With transition-state theory on optB88-vdW//r2SCAN+rVV10 (no better than guessing on published processes), we obtain for the initial uptake of MoO2Cl2 after the inhibitor (dimethylamino)trimethylsilane (100 Pa; a layer with a one-molecule gap in each cell wherever it stays) on Si(100)-(2×1), with one OH and one H on each dimer, and every OH on the same side of the row versus amorphous HfO2 with 6.7 OH per nm² (precursor gas at 10 Pa) (remark: r2SCAN+rVV10 missed its lab check on sticking probabilities; first steps on ideal surfaces, not a film's selectivity; one patch of a glass that a learned potential made; this approach missed its lab check on selectivity; uptake on hydroxylated Si is rough) a log10 of the uptake rate on hydroxylated Si over that on HfO2 (250 °C) of -4.7.